DFT results

Compound	Theory	Remark	Result
interstitial H in amorphous In-Ga-Zn oxide (In:Ga:Zn = 5:1:6)	DD-PBE0	a learned potential made the glass; not checked against measurements	sample-to-sample spread (1σ) in the +1/-1 transition level, with each charge at its most stable site and only the hydride form at charge -1 0.11 eV
oxygen vacancy in amorphous Ga–Zn–O (Ga:Zn = 1:1)	HISS	a learned potential made the glass; not checked against measurements	standard deviation over samples of the +2/0 transition level, between each charge's most stable site 0.21 eV
H interstitial in amorphous In-Ga-Zn-O (In:Ga:Zn = 3:1:1)	HSE06 (relaxed in HSE06)	a learned potential made the glass; not checked against measurements; the RPA puts such levels lower in energy; some of its traps are shallow in r2SCAN, and may ionise in a larger cell	standard deviation over samples of the +1/-1 transition level, between each charge's most stable site 0.11 eV
O-site vacancy in the amorphous phase of Ga$_{2}$O$_{3}$	DD-PBE0	a learned potential made the glass; not checked against measurements	standard deviation over samples of the +2/0 transition level, between each charge's most stable site 0.19 eV
H at an interstitial site in amorphous In-Zn oxide (In:Zn = 1:5 at. ratio)	HISS	a learned potential made the glass; not checked against measurements	sample-to-sample spread (1σ) in the +1/-1 transition level, with each charge at its most stable site and only the hydride form at charge -1 0.23 eV
H_i in amorphous InGaZnO$_{4}$ generated with a cooling rate of 270 K/ps	DD-PBE0	a learned potential made the glass; not checked against measurements	sample-to-sample spread (1σ) in the +1/-1 transition level, with each charge at its most stable site and only the hydride form at charge -1 0.13 eV
H interstitial in amorphous In-Ga-Zn-O (In:Ga:Zn = 1:2:1)	HSE06	a learned potential made the glass; not checked against measurements; the RPA puts such levels lower in energy	sample-to-sample spread (1σ) in the +1/-1 transition level, with each charge at its most stable site and only the hydride form at charge -1 0.19 eV; standard deviation over samples of the +1/-1 transition level, between each charge's most stable site 0.23 eV
H at an interstitial site in amorphous In-Zn oxide (In:Zn = 1:3 at. ratio)	HSE06	a learned potential made the glass; not checked against measurements; the RPA puts such levels lower in energy	sample-to-sample spread (1σ) in the +1/-1 transition level, with each charge at its most stable site and only the hydride form at charge -1 0.10 eV
H interstitial in amorphous In-Ga-Zn-O (In:Ga:Zn = 4:2:3)	HISS	a learned potential made the glass; not checked against measurements; some of its traps are shallow in r2SCAN, and may ionise in a larger cell	standard deviation over samples of the +1/-1 transition level, between each charge's most stable site 0.26 eV
oxygen vacancy in amorphous Ga–Zn–O (Ga:Zn = 1:5)	HISS	a learned potential made the glass; not checked against measurements	standard deviation over samples of the +2/0 transition level, between each charge's most stable site 0.21 eV
interstitial H in amorphous In-Zn oxide (In:Zn = 1:1)	DD-PBE0	a learned potential made the glass; not checked against measurements	sample-to-sample spread (1σ) in the +1/-1 transition level, with each charge at its most stable site and only the hydride form at charge -1 0.13 eV
H interstitial in amorphous In-Ga-Zn-O (In:Ga:Zn = 10:1:1)	r²SCAN	a learned potential made the glass; not checked against measurements; the RPA puts such levels lower in energy; some of its traps are shallow in r2SCAN, and may ionise in a larger cell	standard deviation over samples of the +1/-1 transition level, between each charge's most stable site 0.12 eV
H at an interstitial site in amorphous In-Ga oxide (In:Ga = 2:1 at. ratio)	r²SCAN	a learned potential made the glass; not checked against measurements; the RPA puts such levels lower in energy; some of its traps are shallow in r2SCAN, and may ionise in a larger cell	standard deviation over samples of the +1/-1 transition level, between each charge's most stable site 0.12 eV
an O vacancy in amorphous In-Ga-Zn oxide (In:Ga:Zn = 2:1:2)	HSE06	a learned potential made the glass; not checked against measurements; the RPA puts such levels lower in energy	standard deviation over samples of the +2/0 transition level, between each charge's most stable site 0.13 eV
oxygen vacancy in amorphous In–Ga–O (In:Ga = 1:5)	DD-PBE0	a learned potential made the glass; not checked against measurements	standard deviation over samples of the +2/0 transition level, between each charge's most stable site 0.13 eV
interstitial H in amorphous In-Ga-Zn oxide (In:Ga:Zn = 1:3:2)	HISS	a learned potential made the glass; not checked against measurements; some of its traps are shallow in r2SCAN, and may ionise in a larger cell	standard deviation over samples of the +1/-1 transition level, between each charge's most stable site 0.16 eV